Simulation summary

crystal & space group & case & functional & remark & result \\
\hline
amorphous In-Ga-Zn oxide (In:Ga:Zn = 1:1:2) & - & Zn atom (neighbours O at 1.98, 1.99 and 2.00 Å; H at 1.60 Å; nearest metal Zn at 2.77 Å; 1.6 Å from the defect) at an O vacancy holding two H (charge 0; as two H on metals; the missing O was bonded to 1 Ga and 2 Zn; nearest metals Ga at 1.9 Å, Zn at 1.9 Å, Zn at 2.1 Å, Zn at 3.1 Å and Ga at 3.3 Å) & r2SCAN ΔSCF & not checked against measurements; a learned potential made the glass & Zn 2p binding energy relative to the average for zinc in the defect-free film 0.07 eV \\
amorphous 1:4:1 indium-gallium-zinc oxide & - & metal atom (of those within 4 Å) whose 1s level changes most at interstitial H (charge +1) & LAK ΔSCF on r2SCAN geometries & not checked against measurements; a learned potential made the glass; without the cell's charged background, about 0.2 eV higher per unit of positive charge; some sites include a lasting rearrangement of the glass & lowest Zn 2p binding energy shift among 5 Zn sites with respect to the Zn average in the defect-free film -0.30 eV; shift in Zn 2p core-electron binding energy (ΔCEBE) from the Zn average of the film without defects, maximum of 5 zinc sites 1.01 eV \\
cubic zinc selenide & - & nitrogen atom occupying a selenium lattice site (NSe), charge -1, atom: Zn with 1 N at 1.96 Å and 3 Se at 2.55 Å, 2.0 Å from the defect & PBEsol ΔSCF on r2SCAN geometries & such values missed their lab check, which had only other elements & ΔBE(Zn 2p) vs. defect-free bulk -0.64 eV \\
amorphous 5:1:6 indium-gallium-zinc oxide & - & Zn atom (with a share of the trapped electrons; neighbours O at 1.95, 1.96 and 2.05 Å; nearest metal Ga at 2.65 Å; 1.91 Å from the defect) at an O vacancy holding one H (charge -1; as H on metal; the missing O was bonded to 1 In, 1 Ga and 2 Zn; nearest metals Ga at 1.5 Å, Zn at 1.9 Å, In at 2.0 Å, Zn at 2.7 Å and Zn at 2.8 Å) & HSE06 ΔSCF on r2SCAN geometries & not checked against measurements; a learned potential made the glass; it may ionize in a larger cell; metals trap two of the electrons, and in HSE06 such forms are almost never as stable as charge +1; without the cell's charged background, about 0.2 eV higher per unit of positive charge & Zn 2p binding energy relative to the average for zinc in the defect-free film 0.25 eV \\
amorphous Ga-Zn oxide (Ga:Zn = 1:2) & - & Zn atom (with a share of the trapped electrons; neighbours O at 1.89 and 1.99 Å; nearest metal Zn at 2.41 Å; 4.13 Å from the defect) at interstitial H (charge -1; as a hydroxyl; nearest metals Ga at 2.4 Å, Ga at 2.6 Å, Zn at 2.6 Å, Zn at 2.8 Å and Zn at 3.0 Å) & r2SCAN ΔSCF & not checked against measurements; a learned potential made the glass; metals trap two of the electrons, and in HSE06 such forms are almost never as stable as charge +1; without the cell's charged background, about 0.2 eV higher per unit of positive charge & Zn 2p binding energy relative to the average for zinc in the defect-free film 0.28 eV \\
zinc-blende GaAs & F-43m & Sn on Ga's site next to Zn on Ga's site, charge 0, atom: Zn with 4 As at 2.43 to 2.45 Å, part of the defect & HSE06 ΔSCF on r2SCAN geometries & such values missed their lab check, which had only other elements; one k-point can split like atoms by about 0.3 eV & Zn 2p core-level binding energy shift relative to substitutional Zn on the Ga site in charge state -1 0.29 eV \\
amorphous In-Zn oxide (In:Zn = 1:5) & - & Zn atom (with a share of the trapped electrons; neighbours O at 1.93 and 1.96 Å; nearest metal Zn at 2.51 Å; 1.59 Å from the defect) at an O vacancy with one H 2.7 Å away (charge -1; as H on metal; the missing O was bonded to 4 Zn; the metals nearest to the vacant site are Zn at 1.6 Å, Zn at 1.7 Å, Zn at 1.7 Å, Zn at 2.8 Å and Zn at 3.1 Å) & LAK ΔSCF on r2SCAN geometries & not checked against measurements; a learned potential made the glass; metals trap two of the electrons, and in HSE06 such forms are almost never as stable as charge +1; without the cell's charged background, about 0.2 eV higher per unit of positive charge & Zn 2p binding energy relative to the average for zinc in the defect-free film 0.47 eV \\
amorphous 4:1:1 indium-gallium-zinc oxide & - & Zn atom (with a share of the trapped electrons; neighbours O at 1.98, 2.04 and 2.05 Å; nearest metal Ga at 2.44 Å; 3.76 Å from the defect) at interstitial H (charge -1; as a hydroxyl; nearest metals Zn at 2.4 Å, In at 2.7 Å, In at 3.1 Å, Ga at 3.1 Å and Ga at 3.2 Å) & r2SCAN ΔSCF & not checked against measurements; a learned potential made the glass; it may ionize in a larger cell; metals trap two of the electrons, and in HSE06 such forms are almost never as stable as charge +1; includes a lasting rearrangement of the glass; without the cell's charged background, about 0.2 eV higher per unit of positive charge & Zn 2p binding energy relative to the average for zinc in the defect-free film -0.37 eV \\